DFT results

| Formula | Space group | System | Theory | Remark | Local spin population from Voronoi analysis [electrons] |
|---|---|---|---|---|---|
| silicon | - | substitutional Zn next to substitutional B, charge 0, spin 1/2, about Cs symmetry, nucleus: Si with 3 Si at 2.32 to 2.36 Å and 1 Zn at 2.42 Å, with the most spin, mean of 2 alike | DD-PBE0 on HSE06 geometries | the ground state is unsure; probably depends on the cell's size | 0.130 |
| 4H-SiC | P63mc | Ti on Si's site next to a vacancy of C, 4H polytype, charge +1, spin 1/2, on the hexagonal site of C and the quasi-cubic site of Si, about Cs symmetry, nucleus: Ti with 3 C at 2.00 to 2.13 Å, part of the defect and with the most spin | PBEsol on HSE06 geometries | - | 0.375 |
| monoclinic hafnium oxide | No. 14 | native O interstitial next to a native O interstitial, charge +1, spin 1/2, about C1 symmetry, nucleus: Hf with 8 O at 2.04 to 2.82 Å, 2.82 Å from the atom with the most spin | r2SCAN on HSE06 geometries | - | 0.000 |